Simulation summary

Formula, Space group, Functional, Volume [Å³ per atom]
UYbO4, "R-3m, #166", r2SCAN+rVV10, 12
Al2SbAs, Pmc21, HSE06+D3, 25